First-principles data

- an adlayer of CH2CHCH2 on Co/Si-terminated CoSi2(110), 1.21 nm² cell: RPBE//rev-vdW-DF2 (remark: not checked against measurements; lies above a mixture of thinner and denser layers in rev-vdW-DF2) mean formation energy per adsorbate (4.1 per nm², against CH4(g) and H2(g)) 3.76 eV, mean formation energy per adsorbate (5.8 per nm², against CH4(g) and H2(g)) 4.09 eV
- surface reaction WO(CH3)Cl3_ads → WOCl3_ads + CH3_ads over W(110): rev-vdW-DF2 (remark: this method puts whole depositions too far uphill) reaction energy (each species adsorbed separately) -1.11 eV
- reduced-density amorphous InGaZnO4 (ρ = 5.24 g cm⁻³), O atom (bonded to 1 In, 2 Ga and 1 Zn; 3.98 Å from the defect) at an O vacancy (charge 0; the missing O was bonded to 2 In and 2 Zn; nearest metals In at 1.8 Å, In at 2.2 Å, Zn at 2.5 Å and Zn at 2.6 Å): DFT (r2SCAN) (remark: not checked against measurements; a learned potential made the glass; with the core hole its sign may differ) initial-state O 1s binding-energy shift (relative to its element's mean in the defect-free film) 0.44 eV, initial-state O 1s binding-energy shift (relative to the same atom without the defect) -0.32 eV
- adsorbate-free Cu(110), recoil ejection of Cu from the surface, kick along the outward normal to the Cu atom, which has 11 Cu-Cu bonds to the surface and lies 1.14 Å below the highest atom, 0.72 nm² cell at 0 K, one trajectory after a recoil of 5.978 eV: r2SCAN molecular dynamics kinetic energy of the Cu along the normal (at 13.75 fs) 5.42 eV, kinetic energy of the Cu along the normal (at 25.12 fs) 4.86 eV, kinetic energy of the Cu along the normal (at 39.34 fs) 4.67 eV, kinetic energy of the Cu along the normal (at 51.33 fs) 4.56 eV, kinetic energy of the Cu along the normal (at 66.21 fs) 3.96 eV, kinetic energy of the Cu along the normal (at 82.55 fs) 3.09 eV
- gas-phase dissociative attachment (e + Co(CO)(NO)(N2) → CO + Co(NO)(N2)⁻): r2SCAN-D4//ωB97X-D3(BJ) (remark: not checked against measurements) thermochemical threshold energy at 0 K 0.42 eV
- gallium mononitride, Sn diffusing interstitially, path: the lowest for long-range travel within one plane, charge +2: hybrid DFT (HSE06) (remark: a rival form or path lies close; not checked against measurements) lowest principal value of the saddle's elastic dipole less the ground state's orientation average (positive if it expands the crystal) -10.7 eV, middle principal value of the saddle's elastic dipole less the ground state's orientation average (positive if it expands the crystal) -0.1 eV, highest principal value of the saddle's elastic dipole less the ground state's orientation average (positive if it expands the crystal) 8.8 eV
- Si on the Al site at the 180° domain boundary on the (21-30) plane in wurtzite AlN, inversion domain boundary (IDB*) stepping via migration of its kinks, kink spacing 2½ cells, +4% biaxial strain normal to the polar axis, q = +1, 83 Å² of wall per defect: LDA on r2SCAN+rVV10 geometries (remark: not checked against measurements) barrier for the same area of wall without the defect 0.598 eV
- α-cristobalite SiO2(101) with 4.9 single silanols per nm², band of the skeletal bend at C bonded to Mo and O (mixed with the skeletal bend at Mo bonded to five C and O; antisymmetric Mo-C stretch of C bonded to Mo and O; the 4th highest in wavenumber of 4 such; 5 modes per cell) at the reacting site after the step Mo(CO)6 → Mo(CO)5* + CO, 1.6 nm² cell: r2SCAN+rVV10 (remark: such values missed their lab check in r2SCAN+rVV10; the product may have lower forms; less sure, as it couples to atoms that were held) harmonic wavenumber of the band's lowest mode 333 cm-1, harmonic wavenumber of the band's highest mode 394 cm-1
- amorphous Si2N2O with 1.7 NH2, 3.4 OH and 3.4 NH per nm², reaction O-H* + PH3 → O-PH2* + H2, 1.18 nm² cell, gas at 10 Pa: transition-state theory on ωB97M-V//r2SCAN+rVV10 (remark: r2SCAN+rVV10 missed its lab check on sticking probabilities; its edge-sharing tetrahedra may be unusually reactive; one patch of a glass that a learned potential made; the slab has a lower form; with estimated vibrations) log10 of the rate constant of the reaction from the adsorbed state in s⁻¹ (250 °C) -16.3
- CH2CHCCH adsorbed on Ru(10-11): detailed balance with unit sticking on optB88-vdW//rev-vdW-DF2 (remark: the same calculation in rev-vdW-DF2 missed its lab check on binding energies) log10 of the desorption rate constant in s⁻¹ (200 °C) -23.4, log10 of the desorption rate constant in s⁻¹ (300 °C) -16.0, log10 of the desorption rate constant in s⁻¹ (400 °C) -10.8
- thermal ALD of CuAl2 on Al-terminated θ-CuAl2(001) from Cu(hfac)2, then Al(CH3CH(CH2)CH3)3, doses: 10 Pa for 2 s then 100 Pa for 10 s, with 5 s purges, hfac: hexafluoroacetylacetonate: a mean-field microkinetic model on rev-vdW-DF2 (worse than guessing on published processes) (remark: this model missed its lab check; the precursor already loosens a ligand as it lands; the model has no sink for the precursor's carbon, so any that stays limits growth; saturation is unsure, as dense layers rebuild the surface; no growth of CuAl2, with solid C favoured; that may be false, as this functional puts deposition too far uphill; the co-reactant alone keeps depositing its own metal) net Al growth per cycle (300 °C) 0.00 atoms/nm², net Cu growth per cycle (300 °C) 0.00 atoms/nm², net Al growth per cycle (400 °C) 0.00 atoms/nm², net Cu growth per cycle (400 °C) 0.00 atoms/nm²
- BN in F-43m, interstitial Cu, charge -1, no free-carrier scattering, 1e20 defects/cm³: PBEsol (partly with r2SCAN force constants) + T-matrix and Boltzmann transport (remark: the same calculation in r2SCAN missed its lab check on dopants that give free carriers; the defect's scattering is probably a little low; from a small supercell, whose images affect the defect strongly) lattice thermal conductivity at 300 K (with only the defect's force-constant change, as if it had no mass) 326 W/(m K)
- gas-phase reaction cyclo[CH(CH3)CH2CH2CH2CH2] → cyclo[C(CH3)CH2CH2CH2CH] + H2: ωB97M(2)//PBE0-D3(BJ) (remark: not checked against measurements) reaction enthalpy at 298 K 108.5 kJ/mol
- In-site-doped InAs (F-43m) with 2.8×10²⁰ Cd atoms per cm³ (1.56% of that sublattice), periodically arranged neutral impurities, cell dimensions from r2SCAN+rVV10 for the undoped crystal, no spin-orbit interaction: TASK on r2SCAN geometries (remark: the same calculation in HSE06 missed its lab check) rise of the absorption edge 0.231 eV, optical effective mass of the holes 0.464 m_e, unscreened plasma energy 0.908 eV
- CH3NCH2 adsorbed on the Ni/Si-terminated NiSi(111) surface: rev-vdW-DF2 (remark: this method missed its lab check on binding energies) harmonic free energy of adsorption at 10 Pa (200 °C) -1.02 eV, harmonic free energy of adsorption at 10 Pa (300 °C) -0.73 eV, harmonic free energy of adsorption at 10 Pa (400 °C) -0.45 eV
- dipolar dissociation (DD) channel e⁻ + CuCl(OH) → [OH]⁻ + [CuCl]⁺ + e⁻ (gas phase): ωB97M-V//ωB97X-D3(BJ) (remark: not checked against measurements) thermochemical threshold energy at 0 K 10.79 eV
- cubic iridium in Fm-3m, no. 225, unsupported 1.16-nm-thick nanosheet with (100) faces, made, thickness: 6 atomic layers, adsorbate: H (ordered, top side only), coverage: 6.7 atoms/nm²: DFT (r2SCAN) (remark: not checked against measurements) adsorption energy per H atom (against ½ H2, negative if bound, without zero-point energy) -0.75 eV
- an isolated pair of neutral Fe and Ba atoms, lowest electronic state found, relative to the separate atoms: scalar-relativistic ωB97M-V (remark: not checked against measurements) interaction energy (1.3 Å apart) 35.34 eV, interaction energy (1.4 Å apart) 22.15 eV, interaction energy (1.5 Å apart) 13.87 eV, interaction energy (1.6 Å apart) 8.754 eV, interaction energy (1.8 Å apart) 3.216 eV, interaction energy (2 Å apart) 1.452 eV
- V_O point defect at the 180° DW on (100) in o-Hf0.5Zr0.5O2 (Pca2_1), with the tetragonal pattern reversed and the polar layers in register, cations ordered in planes that alternate along c, charge +2, defect at (0.25, 0.75, 0.25) of the non-polar parent's cell, 3-fold O site, one defect per 51 Å² of wall: LDA on r2SCAN+rVV10 geometries (remark: not checked against measurements; uncorrected for its images' field, which can attract the wall) size of its energy difference between the two domains 0.009 eV
- amorphous Si3N4, surface groups: 4.3 NH2/nm² + 4.3 NH/nm², dicarbonyl(cyclopentadienyl)(ethyl)ruthenium adsorbed on a full inhibitor layer of acetylacetone (enol) (bound by Hacac + NH2* → C5H7O2* + NH3; 3.4 per nm²), less one molecule per cell,, 1.16 nm² periodic slab model: transition-state theory on HSE06-D3(BJ)//r2SCAN+rVV10 (remark: not checked against measurements; one patch of a glass that a learned potential made; the slab has a lower form; with estimated vibrations) Arrhenius activation energy of molecular desorption (250 °C) 0.67 eV, log10 of the rate constant of molecular desorption in s⁻¹ (150 °C) 9.9, log10 of the rate constant of molecular desorption in s⁻¹ (250 °C) 11.5, log10 of the rate constant of molecular desorption in s⁻¹ (350 °C) 12.5
- amorphous indium zinc oxide with an atomic In:Zn ratio of 5:1, In atom (bonded to 5 O; to 6 O without the defect; 3.93 Å from the defect) at interstitial H (charge -1; as a hydroxyl; nearest metals In at 2.5 Å, In at 2.6 Å, In at 2.6 Å, In at 2.7 Å and In at 3.0 Å): HSE06 on r2SCAN geometries (remark: such values missed their lab check, which had only other elements; a learned potential made the glass; it may ionize in a larger cell; metals trap two of the electrons, and in HSE06 such forms are almost never as stable as charge +1; includes a lasting rearrangement of the glass) quadrupole coupling C_Q of ¹¹⁵In 273 MHz
- gaseous IrCl2Br2, name: dibromodichloroiridium: PBE0-D3(BJ)//ωB97X-D3(BJ) (remark: not checked against measurements; a ground state's spin is unsure) vertical ionization energy 9.17 eV, adiabatic ionization energy 8.90 eV, vertical electron affinity 3.43 eV, adiabatic electron affinity 4.40 eV
- benzotriazole adsorbed on bare C54-TiSi2(001), undissociated, 0.64 molecules/nm²: optB88-vdW (remark: the thin slab distorts; the surface is metastable, as it has a lower form) shortest bond from adsorbate N to surface Ti 2.16 Å
- hexagonal niobium disilicide in P6_222, no. 180, suspended 0.84 nm diameter [2-1-10]-oriented nanowire, 18 atoms/cell, cell formula Nb6Si12: DFT (r2SCAN) (remark: not checked against measurements; partly reconstructed from the ideal cut) excess energy over the bulk crystal (0 K) 0.869 eV/atom, excess energy per nominal surface area (0 K) 1.99 J/m²
- fourth transition state in the aqueous cleavage of the Si-N bond of Si(OH)3-NHCH3 (a cluster model of SiCN) by OH⁻, 3 further explicit waters, etchant at 1 mol/L, associative path; at this point: Si-N breaks: ωB97M-V/SMD//B3LYP-D4 Si-N Wiberg bond order (bond to the leaving group) 0.11, intrinsic atomic orbital charge on the central Si 1.86 e, intrinsic atomic orbital charge on the leaving N -0.66 e
- gaseous SiCl2(OH), name: dichloro(hydroxo)silicon: CCSD(T)//ωB97X-D3(BJ) (remark: not checked against measurements) vertical ionization energy 8.86 eV, adiabatic ionization energy 7.48 eV, vertical electron affinity 1.47 eV, adiabatic electron affinity 2.57 eV, anion vertical detachment energy 3.63 eV
- Co(0001) (clean surface), inhibitor layer of (dimethylamino)trimethylsilane (bound by SiMe3(NMe2) → SiC5H14N* + ½ H2), 1.47 nm² periodic slab model: rev-vdW-DF2//r2SCAN+rVV10 (remark: r2SCAN+rVV10 missed its lab check on layers' densities and losses) reaction energy per added molecule (from 0 to 0.7 per nm²) -0.63 eV, reaction energy per added molecule (from 0.7 to 1.4 per nm²) -0.45 eV, reaction energy per added molecule (from 1.4 to 2 per nm²) -0.36 eV, reaction energy per added molecule (from 2 to 2.7 per nm²) 0.55 eV
- α-aluminum trifluoride in R-3c, no. 167, Ta_i, chemical potentials referenced to the elemental phases: r2SCAN with HSE06 band edges (remark: a lower state may be missing; an unsure finite-size correction; not checked against measurements) formation energy with Fermi level in mid gap 5.78 eV, most stable charge with Fermi level in mid gap 2 e
- monoclinic gallia, Co_i: DFT (r2SCAN) distance from the Co atom to its nearest neighbour, O (charge +4) 1.86 Å, distance from the Co atom to its nearest neighbour, O (charge +3) 1.83 Å, distance from the Co atom to its nearest neighbour, O (charge +2) 1.82 Å, distance from the Co atom to its nearest neighbour, O (charge +1) 1.84 Å, distance from the Co atom to its nearest neighbour, O (charge 0) 1.86 Å
- otherwise clean Si(001)-2×1, reaction Br* + H* → HBr(g) (recombinative desorption) at neighbouring atoms of two dimers in one row (Si-Br and Si-H), 2.36 nm² cell: HSE06-D3(BJ)//r2SCAN+rVV10 (remark: not checked against measurements; the reference surface relaxed to a lower form) reaction energy (to the separated products) 2.78 eV
- gaseous TiCl3(NEt2), name: trichloro(diethylamido)titanium: ωB97M-V//ωB97X-D3(BJ) (remark: not checked against measurements) vertical ionization energy 9.24 eV, vertical electron affinity 1.70 eV, adiabatic electron affinity 2.31 eV, anion vertical detachment energy 2.72 eV
- wurtzite-type Al0.67Sc0.33N containing 4.17 at.% substitutional arsenic on an anion basis, zero external stress, random alloy modelled by one Al32Sc16N46As2 SQS: DFT-PBEsol (remark: the same calculation in HSE06 missed its lab check) computed band gap (counting any defect levels) 2.1 eV